Computed values

DFT-PBEsol predicts that the W-Hg compound W3Hg (space group #223) (remark: without LO-TO splitting) has a highest Γ-point phonon frequency of 206 1/cm.

DFT (LDA) predicts that Cu2CdSnTe4 (space group I-42m) (+1.5% uniaxial strain along [100]) has an average volume per atom of 28.4 Å³/atom.

DFT-HSE06 predicts that CoNi2IrAl4 (space group Pmmm) has an electronic density of states near the Fermi level (within about 0.2 eV) of 0.227 states/eV per atom, a VRH shear modulus G of 103.5 GPa, an E_Hill of 263.9 GPa, a Hill-averaged Poisson ratio of 0.275, a speed of sound (longitudinal, polycrystalline) of 6.383 km/s and a polycrystalline shear wave velocity of 3.557 km/s.

DFT-HSE06 predicts that K3NaN4Cl2 (space group Cm) has a computed bandgap energy of 0.00 eV.

B3LYP gives CsFeF6 (space group R-3m) a VRH shear modulus G of 5.01 GPa, an E_Hill of 13.09 GPa, a C11 of 19.38 GPa, a C12 of 8.52 GPa, a C13 of 5.51 GPa and a C33 of 23.32 GPa.

DFT-r2SCAN gives Rb3Al2GaBi3H3 (space group R3) an average volume per atom of 28.1 Å³/atom.

BEEF-vdW gives Cd4SSe2Te (space group #160) (+2% equibiaxial strain in (10-10)) an energy relative to the unstrained structure of 3.992 meV/atom and a mean in-plane normal stress in the tension-positive convention of 1.145 GPa.

DD-RSH-CAM gives Sc2SiGeS6 (space group #146) a computed bandgap energy of 2.41 eV.

WC predicts that the yttrium gold fluoride YAuF6 (space group #148) (remark: doubtful: it relaxed to a cell whose proportions differ from the given one's by over 8%) has a lowest zone-center optical phonon frequency (negative if imaginary) of -60.83 1/cm.

DFT-PBEsol predicts that the strontium nickel germanide Sr2NiGe (space group #160) has an electronic density of states near the Fermi level (within about 0.2 eV) of 0.871 states/eV per atom, a mean Fermi velocity ⟨v_F⟩ of 2.442 10⁵ m/s, a VRH shear modulus G of 10.83 GPa, an E_Hill of 28.47 GPa, a C11 of 68.52 GPa and a C12 of 25.56 GPa.

DFT-HSE06 predicts that the beryllium lead sulfide BePbS2 (space group #26) has an E_form of -0.74 eV per atom.

DFT-PBEsol predicts that the sodium mercury indium bromide NaHgInBr6 (space group #149) has a C33 of 20.73 GPa, a C44 of 4.84 GPa, a Hill-averaged Poisson ratio of 0.363, a speed of sound (longitudinal, polycrystalline) of 2.256 km/s, a polycrystalline shear wave velocity of 1.047 km/s and a Debye temperature from elastic constants of 112.3 K.